TM run on AlNb₄C₃ MAX phase, Al-site Cd, 16.7% Cd substitution finished: density of states within about 0.4 eV of the Fermi level = 0.273 states/eV per atom